Calculated properties

According to r2SCAN with HSE06 band edges, a Ge interstitial in copper germanium selenide (Cc) (in the growth that favours it most) (remark: further charges may be stable) has a formation energy for E$_F$ in the middle of the band gap of 1.99 eV. At the r2SCAN+rVV10 with HSE06 band edges level, a Nb-for-Mo substitution in tungsten molybdenum selenide WMoSe$_4$ (P$\bar{6}$m2) (in the growth that favours it most) shows a formation energy for E$_F$ in the middle of the band gap of -0.33 eV. At the r2SCAN with HSE06 band edges level, C on O's site in LiPrO2 (P21/c) (site 4e at 0.41 0.24 0.98, in the growth that favours it most) (remark: further charges may be stable) shows a formation energy for E$_F$ in the middle of the band gap of 3.12 eV. According to r2SCAN with HSE06 band edges, a N-for-O substitution in orthorhombic strontium stannate (Pnma) (site 8d at 0.22 0.54 0.72, in the growth that favours it most) has a formation energy for E$_F$ in the middle of the band gap of 2.96 eV. At the r2SCAN with HSE06 band edges level, Be vacancy in BeAl2SiN4 (I-42m) (in the growth that favours it most) shows a formation energy for E$_F$ in the middle of the band gap of 4.40 eV. At the r2SCAN with HSE06 band edges level, a Cl-for-F substitution in alpha-aluminum fluoride (R$\bar{3}$c) (in the growth that favours it most) shows a formation energy for E$_F$ in the middle of the band gap of 1.31 eV. According to r2SCAN with HSE06 band edges, an interstitial H atom in Al4 Ge1 O8 (C2/m) (in the growth that favours it most) has a formation energy for E$_F$ in the middle of the band gap of 0.89 eV. According to r2SCAN with HSE06 band edges, a Ce-for-Ga substitution in gallium aluminum oxide Ga$_3$AlO$_6$ (P$\bar{1}$) (site 2i at 0.08 0.32 0.19, in the growth that favours it most) has a formation energy for E$_F$ in the middle of the band gap of 1.25 eV. According to r2SCAN+rVV10 with HSE06 band edges, a Hg vacancy defect in mercury cadmium sulfide Hg$_2$CdS$_3$ (Cc) (site 4a at 0 0.25 0.5, in the growth that favours it most) (remark: further charges may be stable) has a formation energy for E$_F$ in the middle of the band gap of 1.68 eV. According to r2SCAN with HSE06 band edges, a S-on-Zn antisite defect in cadmium zinc sulfide Cd$_3$ZnS$_4$ (P$\bar{4}$3m) (in the growth that favours it most) has a formation energy for E$_F$ in the middle of the band gap of 2.21 eV. According to r2SCAN with HSE06 band edges, a Mg-for-Cu substitution in Al2 Cu2 Se3 Te1 (C2) (in the growth that favours it most) has a formation energy for E$_F$ in the middle of the band gap of 0.84 eV. According to r2SCAN with HSE06 band edges, N on O's site in La2AgP2O (C2/m) (in the growth that favours it most) has a formation energy for E$_F$ in the middle of the band gap of 1.00 eV. At the r2SCAN with HSE06 band edges level, a Li interstitial in lithium tantalate (Pnma) (in the growth that favours it most) shows a formation energy for E$_F$ in the middle of the band gap of -0.54 eV. At the r2SCAN+rVV10 with HSE06 band edges level, a Te-on-Zn antisite defect in Se3 Te1 Zn4 (R3m) (site 3a at 0 0 0.49, in the growth that favours it most) (remark: further charges may be stable) shows a formation energy for E$_F$ in the middle of the band gap of 2.36 eV. According to r2SCAN with HSE06 band edges, a Zr-for-Sc substitution in scandium gallium oxide Sc$_3$GaO$_6$ (R$\bar{3}$) (in the growth that favours it most) (remark: further charges may be stable) has a formation energy for E$_F$ in the middle of the band gap of -0.25 eV. At the r2SCAN with HSE06 band edges level, an As vacancy defect in calcium copper arsenide CaCuAs (P6$_3$/mmc) (in the growth that favours it most) (remark: further charges may be stable) shows a formation energy for E$_F$ in the middle of the band gap of 2.77 eV.